DFT results

Calculations on ordered Cs0.5Rb2.5AuBr2 (C2/m) (-0.5% equibiaxial strain in (001)) with DFT (r2SCAN) (remark: without LO-TO splitting) yield a top optical phonon of 91 cm-1.

With DFT-PBEsol, we obtain for CaYS2 (R-3m) (remark: without LO-TO splitting) a top optical phonon of 291 cm-1.

With DFT (r2SCAN), we obtain for wurtzite MgSe (P63mc) (remark: without LO-TO splitting) a top optical phonon of 296 cm-1.

Calculations on Cd1 Nb1 Ni1 (F-43m) with DFT-PBEsol (remark: without LO-TO splitting) yield a top optical phonon of 231 cm-1.